compound  space group  case  method  remark  result
α-cristobalite SiO2(101) surface with 4.9 single silanol groups per nm²  -  band of the bend of OH bonded to Si (mixed with the motion of the slab's own bonds; Si-O stretch of OH bonded to Si; the lower in wavenumber of 2 such; 2 modes per cell) at the reacting site before the step O-HfCl3* + O → O-HfOCl2* + Cl (earlier: HfCl4 binds at O-H and loses Cl as HCl), A_cell = 1.6 nm²  rev-vdW-DF2  not checked against measurements; less sure, as it couples to atoms that were held  infrared intensity (per cell, field normal to the surface) 61 km/mol
a-In-Zn-O (cation ratio In:Zn = 1:2)  -  O atom (bonded to 2 In and 2 Zn; 2.83 Å from the defect) (the higher in coupling of 2 such) at an O vacancy holding one H (charge -1; as H on metal; the missing O was bonded to 1 In and 3 Zn; nearest metals Zn at 1.9 Å, Zn at 2.1 Å, In at 2.3 Å, Zn at 2.4 Å and Zn at 2.8 Å)  LAK on r2SCAN geometries  such values missed their lab check; a learned potential made the glass; it may ionize in a larger cell; metals trap two of the electrons, and in HSE06 such forms are almost never as stable as charge +1  quadrupole coupling C_Q of ¹⁷O 2.60 MHz
monoclinic hafnium oxide  -  point defect Ag_i, charge 0, spin 1/2, about C1 symmetry, nucleus: Ag with 3 O at 2.13 to 2.32 Å and 4 Hf at 2.57 to 2.83 Å, part of the defect and with the most spin  r2SCAN on HSE06 geometries  this charge is never the stable one  net spin on the atom (in its Voronoi cell) 0.215 electrons
SiO2-covered 4H-SiC(1-100)  -  C atom (bonded to 4 Si at 1.82 to 2.00 Å; 2.0 Å from the defect's centre; 0.3 Å into the 4H-SiC from the interface) at a Si dangling bond (backed by three C) (charge -1; at the interface) in a stack  HSE06 ΔSCF  atoms' shifts narrowly missed their lab check; one small model of the interface  core-level C 1s binding-energy shift (relative to the mean line inside the 4H-SiC without the defect) -0.89 eV
the reaction Al(N(CH3)2)3* + CuCl* → Al(N(CH3)2)3Cl* + Cu* on Al/Cu-terminated θ-CuAl2(101)  -  -  r2SCAN+rVV10//rev-vdW-DF2  this method puts whole depositions too far uphill; the surface itself rearranges  reaction energy (each species adsorbed separately) -0.08 eV
NiCp adsorbed on Si-terminated NiSi2(111) precovered with 15.6 Si per nm²  -  1.15 nm² cell  RPBE//rev-vdW-DF2  the same calculation in rev-vdW-DF2 missed its lab check on clean surfaces  formation energy (against Ni(s), CH4(g) and H2(g)) 6.35 eV; change in adsorption energy from the clean surface (positive if weaker) 0.40 eV
Si2H6* → 2 SiH3* on Cl-precovered Ru(0001) (5.9 Cl/nm²)  -  lateral cell area: 1.02 nm²  harmonic transition-state theory on r2SCAN+rVV10//rev-vdW-DF2  the same calculation in rev-vdW-DF2 missed its lab check on clean surfaces' barriers; the barrier may be too low, as DFT didn't follow the whole path  log10 of the backward rate constant in s⁻¹ (300 °C, per site at unit coverages) -0.6; log10 of the reaction probability per collision from the gas (300 °C, if the layer doesn't block it) 0.0
t-ZrO2 (101) slab in vacuum (P42/nmc, 6 cation layers)  -  indexing cell: 3.6 × 3.6 × 5.2 Å, surfaces: bare, defects per 45 Å² cell: 2 Lu_Zr and 1 V_O, dopant position: second cation layer  PBEsol on r2SCAN+rVV10 geometries  not checked against measurements  solution energy (taking up bixbyite Lu2O3 and giving off monoclinic ZrO2) -0.467 eV per Lu; change on doping in the vacuum-level step (face near the dopants minus far face) -0.89 eV
a-In-Zn-O (cation ratio In:Zn = 5:1)  -  O atom (bonded to 3 In and 1 Zn; 2.83 Å from the defect) at an O vacancy holding one H (charge +1; as H on metal; the missing O was bonded to 3 In; nearest metals In at 1.9 Å, In at 2.0 Å, In at 2.1 Å, Zn at 3.5 Å and In at 3.5 Å)  HSE06 on r2SCAN geometries  such values missed their lab check; a learned potential made the glass  quadrupole coupling C_Q of ¹⁷O 2.79 MHz
clean cubic TaN(100) in a distorted geometry  -  surface Ta atom (bonded to 5 N, and to 2 C of the adsorbate; 0.6 Å below the adsorbate-free surface's top heavy atom; one of 2 alike) beside intact adsorbed benzene, adsorbed at an areal density of 0.65/nm²  r2SCAN on r2SCAN+rVV10 geometries  the thin slab distorts; the surface is metastable, as it has a lower form  Bader charge of Ta (ground state) 1.86 e; Bader charge of Ta (with the core hole, counting its charge) 1.36 e; range of the initial-state Ta 4f7/2 shifts over the like atoms (highest less lowest) 0.08 eV
surface dissociation of PtO(cod)* into PtO* and cod* on Pt(111)  -  cod: 1,5-cyclooctadiene  rev-vdW-DF2  a much lower path may exist; DFT didn't follow the whole path  Pt-C distance in the transition state (breaking bond) 2.87 Å; magnitude of the transition state's imaginary frequency (rigid slab) 114 cm-1; net Bader charge on the adsorbate in the transition state -0.06 e; zero-point correction to the forward barrier -0.10 eV
Si  Fd-3m  Se on Si's site at the Lomer edge dislocation, Burgers vector 1/2⟨110⟩, line along ⟨110⟩, glide plane (001), core structure: 5/7 ring, one defect per 15.4 Å of line  r2SCAN  not checked against measurements; the crystal between the cell's cores is strongly sheared  transition level above the bulk valence band (+1/0, at the core) 0.34 eV; transition level above the bulk valence band (+2/+1, in the bulk) 0.23 eV; transition level above the bulk valence band (+1/0, in the bulk) 0.58 eV
CH2CH2I adsorbed on Ir(111) precovered with 4.8 I per nm²  -  1.03 nm² cell  rev-vdW-DF2  -  net Bader charge on the adsorbate 0.04 e; work function change on adsorption -0.04 eV; highest harmonic wavenumber of the adsorbate 3050 cm-1
bare (10-10) face of AlN  -  surface N atom (bonded to 3 Al, and to Ga of the adsorbate; level with the adsorbate-free surface's top heavy atom) beside intact adsorbed GaEt3, adsorbed at an areal density of 1.08/nm²  r2SCAN ΔSCF on r2SCAN+rVV10 geometries  its lab check passed, but had no case like this; at best metastable, as a reacted form is lower  core-level N 1s binding energy (from the vacuum level of the adsorbate-free surface, calibrated to one measured line) 401.04 eV; core-level N 1s binding-energy shift (relative to the substrate's own line) -0.07 eV; initial-state part of the N 1s shift (relative to the substrate's own line) -0.04 eV; final-state (screening) part of the N 1s shift (relative to the substrate's own line) -0.03 eV
bixbyite In2O3  Ia-3  Se on O's site, net spin 1 μB at charge +3 and 0 μB at charge +2, in a metastable form at charge +2  HSE06  it has rearranged away from the named sites; one charge is never the lowest (negative U); the host also self-traps holes; such barriers missed their lab check, and real ones can be far lower  classical capture barrier from the configuration-coordinate curves (hole capture at charge +2) 0.00 eV; Marcus capture barrier (hole capture at charge +2) 0.00 eV
glassy InGaZnO4  -  reaction In-O + H2S → In-SH + H-O of one molecule with one In-O bond, at one 2.09 Å bond picked for a low transition state, with the attacked In bonded to 5 O, and the leaving O to 1 Zn and 2 In at angles of 93° and 132° to the bond, before the molecule comes  r2SCAN+rVV10  a learned potential made the glass  Bader charge of the attacked In 1.92 e; Bader charge of the leaving O -1.24 e
fluorine-passivated Ge(100)-2×1 surface with one fluorine atom on each dimer atom  -  etch step (*Ge)2(*GeF)GeF + H2O(g) → (*Ge)2(*GeF)Ge(OH) + HF(g) (H2O replacing F), 1.28 nm² slab model  RPBE//r2SCAN+rVV10  r2SCAN+rVV10 missed its lab check on barriers  activation barrier (from the adsorbed state) 0.71 eV; transition-state energy (relative to the separated reactants) 0.53 eV; reverse barrier (from the adsorbed products) 0.42 eV; overall barrier (largest rise from any state to a later one, desorption included) 0.71 eV
diffusion of the pair of substitutional B and a vacancy on Si sites along the (011) twin boundary in MnP-type NiSi  -  -  PBEsol  not checked against measurements  migration barrier (along [100]) 1.23 eV; migration barrier (along [01-1]) 0.95 eV; migration barrier in the easiest direction minus the bulk's 0.03 eV; migration barrier in the easiest direction minus the bulk's, plus the segregation energy -0.46 eV
glassy ZrO2  -  reaction Zr-O + HBr → Zr-Br + H-O of one molecule with one Zr-O bond, one bond selected for low ETS, r = 1.96 Å, CN(attacked Zr) = 6 O, CN(leaving O) = 2 Zr, θ(Zr–O–Zr) = 146°  r2SCAN+rVV10  this method missed its lab check on reaction energies; a learned potential made the glass; other bonds change too; the search is unsure in glasses with a metal  reaction energy (from the free gas and the empty glass, negative if favourable) 0.04 eV
Al(CH3)2 adsorbed on Al-terminated RuAl(100) precovered with 3.1 (Cp) per nm²  -  1.61 nm² cell  rev-vdW-DF2  an adsorbed state may be short-lived  Al-C bond length within the adsorbate 1.97 Å; C-H bond length within the adsorbate 1.10 Å
corundum (alumina)  -  Si_Al–Hf_Al pair, charge +1, spin 1/2, about C3 symmetry, nucleus: Si with 3 O at 1.68 Å, part of the defect and with the most spin  PBEsol on HSE06 geometries  this charge is never the stable one  net spin on the atom (in its Voronoi cell) 0.387 electrons
3C-SiC (F-43m) with O on 1.56% of the Si sites (7.6×10²⁰ cm⁻³)  -  periodic array of neutral dopants, at the undoped r2SCAN lattice, site symmetry mm2, no spin-orbit coupling  r2SCAN  not checked against measurements  magnetic moment per dopant 2 μB; magnetic moment on O 0.13 μB; magnetic moment on O's neighbors 0.80 μB
Be-Si codoped zincblende GaN with 12.5% and 12.5% of the cations replaced, respectively  -  σ = 0, single SQS configuration, Ga36Be6Si6N48  HSE06 on r2SCAN+rVV10 geometries  not checked against measurements  highest filled level relative to the wurtzite phase's (aligned at the anions) -0.37 eV; lowest empty level relative to the wurtzite phase's (aligned at the anions) -0.12 eV
beta-silicon nitride  No. 176  P_Si–Ge_Si pair, charge 0, spin 1/2, about C1 symmetry, nucleus: Si with 4 N at 1.66 to 1.74 Å, 2.99 Å from the atom with the most spin  r2SCAN on HSE06 geometries  this charge is never the stable one  net spin on the atom (in its Voronoi cell) 0.027 electrons
cubic ordered Mg0.25Zn0.75Se  No. 215  point defect P_Mg, ordered alloy  DD-RSH-CAM  -  distance from the P atom to its nearest neighbour, Se (charge +3) 2.24 Å; displacement of the P atom from the lattice site (charge +3) 0.06 Å; distance from the P atom to its nearest neighbour, Se (charge +2) 2.36 Å; displacement of the P atom from the lattice site (charge +2) 0.02 Å; distance from the P atom to its nearest neighbour, Se (charge +1) 2.49 Å; displacement of the P atom from the lattice site (charge +1) 0.01 Å
cubic molybdenum (Mo)  No. 229  cleavage fracture on a (100) plane decorated with Ga_Mo substitutional defects, 2.52 Ga atoms/nm² (1 per 4 primitive in-plane cells), charge-neutral supercell, cleavage plane between atomic layers 1.58 Å apart, Ga in the crystal prior to cleavage  r2SCAN  r2SCAN probably overstates the clean faces' magnetism  Bader charge of Ga -0.22 e; shortest Ga-Mo distance 2.757 Å; expansion normal to the sheet -0.01 Å
2H-WS2  P63/mmc  N on S's site next to a vacancy of S, 2H polytype, at the measured lattice, charge -1, C1 symmetry, local vibrational mode: the 2nd highest of 4  PBEsol  -  harmonic wavenumber 602 cm-1
aqueous reaction TiF3-OSi(OH)3 + H3PO4 (Ti–O cleavage, Ti silicate cluster model)  -  plus 3 explicit H2O, etchant conc. 1 M, route beginning with attachment of the incoming group to the metal  PBE0-D3(BJ)/SMD//B3LYP-D4  this method missed its lab check; includes the metal's uptake of water; the metal may hold too few waters; forms with a further bridge, which can be much lower, were left out  Gibbs energy of the product complex relative to the separated reactants (25 °C) -36.6 kJ/mol
SrO-terminated tetragonal SrTiO3(001), initially clean, with 2.5 HBr nm⁻² adsorbed  -  A = 1.21 nm² per surface cell  r2SCAN+rVV10  -  mean Bader charge (added H bonded to 1 O) 0.56 e; mean H-O bond length (added H bonded to 1 O) 0.982 Å
wurtzite ZnO  P63mc  N on O's site next to S on O's site, in its lowest form at each charge  r2SCAN  not checked against measurements  relaxation volume (charge -1, Fermi level at the valence band top) 11.9 Å³; relaxation volume (charge -1, Fermi level at the conduction band bottom) 10.3 Å³; slope of the formation energy with tensile biaxial strain in the (001) plane (charge -1, Fermi level at the valence band top) -100 meV/%; slope of the formation energy with tensile strain under uniaxial stress along [100] (charge -1, Fermi level at the valence band top, minimum over orientations) -34 meV/%; slope of the formation energy with tensile strain under uniaxial stress along [100] (charge -1, Fermi level at the valence band top, maximum over orientations) -22 meV/%
W-for-Al substitution at the Σ5 (210)[001] symmetric tilt grain boundary in NiAl of CsCl type  -  solute on the Al site 1.9 Å away from the interface plane, boundary area of 0.73 nm² per solute atom  r2SCAN  not checked against measurements  segregation energy from a substitutional site in bulk NiAl (negative if bound) -0.58 eV
the W adatom on Si-terminated C11b WSi2(101)  -  ideal cut, lowest-energy termination  RPBE + transition-state theory with r2SCAN vibrations  the same calculation in r2SCAN missed its lab check on pure metals' adatoms; uses lower magnetic states in which it wasn't relaxed; this ideal face wouldn't be stable in equilibrium  log10 of the defect's own diffusion coefficient in cm²/s at 300 °C (along [010]) -10.0